1. Ruddlesden-Popper Sr3Sn2O7, stress-free, space group Cmc21, the ideal Ruddlesden-Popper cell's axes a ≤ b: PBEsol (remark: not checked against measurements) avg. Sn polar shift ∥ a 0.007 Å, average Sn polar off-centering along b 0.007 Å, site-averaged Sn polar displacement δ_c 0.000 Å, P_ion (formal charges) 3.9 μC/cm2